Computed values

orthorhombic MgHgSe$_{2}$ (space group No. 33) by r²SCAN+rVV10 → minimum magnesium–selenium bond distance d$_{min}$ 2.56 Å, minimum mercury–selenium bond distance d$_{min}$ 2.66 Å